Simulation summary

At the DFT-PBEsol level, MgHfSe3 [R-3, rhombohedral] shows a theoretical band gap of 1.1 eV.
At the DFT-HSE06 level, Sr3CaZn2N3Cl3 [Cm, monoclinic] shows a theoretical band gap of 2.8 eV.
According to DFT-HSE06, Zr2Ni2Ga [Cmmm, orthorhombic] has a theoretical band gap of 0.0 eV.
As measured, unstrained Ni3Al (Cu3Au type, Pm-3m) has a band gap of 0 eV (a metal, no gap). According to PBEsol+DMFT, gamma′-Ni3Al (+2% uniaxial strain along [001]) has a theoretical band gap of 0.0 eV.
Experiment gives Kr (solid, Fm-3m) at ambient pressure a band gap of 11.7 eV (20 K, optical absorption). At the ωB97X level, Kr [P63/mmc] (at 2 GPa) shows a theoretical band gap of 13.2 eV.
At the WC level, TiPtSi [F-43m, cubic] (at 8 GPa) shows a theoretical band gap of 1.0 eV.
According to DFT-r2SCAN, MnIrCoGe [F-43m] (at 9 GPa) has a theoretical band gap of 0.0 eV.
According to rMGGAC, AgSnGaF6 [P312, trigonal] (at 10 GPa) has a theoretical band gap of 2.6 eV.